Simulation summary

1. zinc-blende GaAs (space group F-43m), Cu on Ga's site next to interstitial H, in its lowest form at each charge: DD-r²SCAN lowest principal value of the elastic dipole (positive if it expands the crystal) (charge 0) -1.9 eV, middle principal value of the elastic dipole (positive if it expands the crystal) (charge 0) 4.5 eV, highest principal value of the elastic dipole (positive if it expands the crystal) (charge 0) 5.1 eV
2. RuAl (ruthenium aluminide) (space group Pm-3m), surface step running in the [010] direction on the (100) facet with aluminum termination, unreconstructed, one layer high: DFT (PBEsol) (remark: the same calculation in r2SCAN+rVV10 missed its lab check) step formation energy per length (extrapolated to an isolated step from terraces 6.0 to 14.9 Å wide) 318.1 meV/Å
3. CH3CH2CH3 on Si-terminated NiSi2(111): rev-vdW-DF2 (remark: this method missed its lab check on binding energies) harmonic free energy of adsorption at 10 Pa (200 °C) 0.80 eV, harmonic free energy of adsorption at 10 Pa (300 °C) 1.01 eV, harmonic free energy of adsorption at 10 Pa (400 °C) 1.22 eV
4. isolated neutral Ga–Sb diatomic system, lowest electronic state found, head-on collision, by centre-of-mass energy: scalar-relativistic Hartree-Fock (remark: not checked against measurements) distance of closest approach (at 1000 eV) 0.645 Å, distance of closest approach (at 3000 eV) 0.4612 Å
5. yttrium-doped ZrO2, antipolar orthorhombic phase (Pbca), 18.8% of cation sites doped, 4.69% of oxygen sites vacant as compensation, stress-free, one quasi-random Zr26Y6O61 cell: DFT (r2SCAN) (remark: not checked against measurements; the polar phase is strongly distorted; a more distorted form of the stress-free polar phase is lower; the antipolar phase is strongly distorted; a more distorted form of the stress-free antipolar phase is lower) energy relative to the polar Pca21 phase -8.8 meV per formula unit
6. MoP (molybdenum phosphide) (space group P-6m2), freestanding 0.8 nm (0001) film, 5 atomic layers, both faces Mo-terminated, with 5.5 Cl atoms/nm² adsorbed in an ordered layer on the top face, 300 K, current along [11-20]: PBEsol on rescaled r²SCAN geometries (remark: not checked against measurements; the adsorbed atoms are so close that they probably repel and overlap) ballistic conductance per width 7.28 G₀/nm, ballistic conductance per cross-sectional area 0.715 ×10¹⁵ S/m², ratio to the bulk's ballistic conductance per area 1.14, ratio to the bulk's conductivity (at the same constant relaxation time) 0.484
7. short-circuited Mo(110)/ZrO2(001)/Mo(110) capacitor with a polar Pca2_1 film, 8 cation planes thick, bcc Mo strained to fit the film, abrupt single-domain model, polarization counted from cubic fluorite: PBEsol on r²SCAN+rVV10 geometries (remark: not checked against measurements) out-of-plane electric field in the film (negative if it opposes the polarization) -1.1 MV/cm
8. bare AlN(10-10) surface, surface Al atom (bonded to 4 N; 0.8 Å below the surface's top heavy atom; one of 6 alike): r²SCAN ΔSCF on r²SCAN+rVV10 geometries (remark: its lab check passed, but had no case like this) core-level Al 2p3/2 binding-energy shift (relative to the substrate's own line) -0.39 eV, initial-state part of the Al 2p3/2 shift (relative to the substrate's own line) -0.55 eV, final-state (screening) part of the Al 2p3/2 shift (relative to the substrate's own line) 0.16 eV
9. the aqueous cleavage of the Ga-O bond of Ga(OH)2(H2O)-OSn(OH)3 (a cluster model of an oxide of In, Ga, Zn or Sn, such as IGZO or ITO) by HF, 3 further explicit waters, etchant at 1 mol/L, a path on which the metal first binds the new group: ωB97M-V/C-PCM//B3LYP-D4 (remark: this method missed its lab check; the metal has fewer neighbors than in many solids, so may react far more easily than its film; the metal may hold too few waters; ωB97M-V's barriers on metals are below measured ones; forms with a further bridge, which can be much lower, were left out) Gibbs energy barrier at 25 °C (largest rise from the reactants or any minimum reached first) 42.6 kJ/mol, log10 of the Eyring rate per bond in s⁻¹ (25 °C, 1 mol/L of etchant) 5.3
10. amorphous phase of InGaZnO4 (270 K/ps quench), O atom (bonded to 1 In, 1 Ga and 1 Zn; to 1 In, 1 Ga and 2 Zn without the defect; 3.45 Å from the defect) at an O vacancy (charge 0; the missing O was bonded to 1 In, 1 Ga and 1 Zn; nearest metals Zn at 1.3 Å, Ga at 2.0 Å, In at 2.4 Å, Ga at 3.2 Å and Ga at 3.5 Å): DFT (r2SCAN) (remark: not checked against measurements; a learned potential made the glass; with the core hole its sign may differ) initial-state O 1s binding-energy shift (relative to its element's mean in the defect-free film) -0.38 eV, initial-state O 1s binding-energy shift (relative to the same atom without the defect) 0.37 eV
11. fluorinated monoclinic ZrO2(-111), with 18.0 F per nm², band of the Zr-F stretch of F bonded to Zr (6 modes per cell), 1.3 nm² cell: DFT (PBEsol) (remark: not checked against measurements) infrared intensity (per cell, field normal to the surface) 280 km/mol
12. (0001) face of ruthenium with 25% of its hcp hollows filled by oxygen in a 2×2 superstructure, Cl atom (bonded to Si, and to Ru of the surface) of intact adsorbed SiCl4, coverage 0.99 per nm²: RPBE ΔSCF on r²SCAN+rVV10 geometries (remark: its lab check passed, but had no case like this; at best metastable, as a reacted form is lower) core-level Cl 2p3/2 binding energy (from the Fermi level, calibrated to one measured line) 200.19 eV